Simulation summary

LAK predicts that ordered Sn<sub>0.25</sub>Si<sub>0.375</sub>Ge<sub>0.375</sub> (Pm, monoclinic) (remark: doubtful: it includes the strain energy of another functional's geometry) has an E<sub>mix</sub> (ref. SnGe<sub>3</sub> and SnSi<sub>3</sub>, both Pmn21) of 24.08 meV per atom.